Computed values

We ran HSEsol on WC-type ZrS (space group P-6m2) and found that its energy of formation is -1.95 eV per atom. When Rb4Mn3F12 (space group I4_1/amd) is calculated with r2SCAN+U, the energy of formation is -3.01 eV per atom.